amorphous SiO2 with 4.1 OH per nm², band of the Si-O stretch of OH bonded to Si (mixed with the motion of the slab's own bonds; the lower in wavenumber of 2 such; one mode per cell) at the reacting site before the step O-H* + SiMe3Cl → O-SiMe2Cl* + CH4, 1.5 nm² cell by r2SCAN+rVV10 (remark: one small patch, and a learned potential made the glass; less sure, as it couples to atoms that were held) → assigned motion's contribution to the vibrational band 60 %